Calculated properties

Compound & Symmetry & Functional & Result \\
\hline
LaO2Rb & #194 & r2SCAN & absolute value of the nuclear quadrupole coupling constant of lanthanum 95.5 MHz; maximum lanthanum nuclear quadrupole resonance (NQR) frequency 20.5 MHz; EFG Vzz (O) 1.04 ×10²¹ V/m²; EFG asymmetry parameter η at the O site 0.00; absolute value of the nuclear quadrupole coupling constant of oxygen 0.642 MHz; maximum oxygen nuclear quadrupole resonance (NQR) frequency 0.193 MHz \\
MnMoPt2 & #123 & r2SCAN & absolute value of the nuclear quadrupole coupling constant of manganese 6.66 MHz; maximum manganese nuclear quadrupole resonance (NQR) frequency 2.00 MHz \\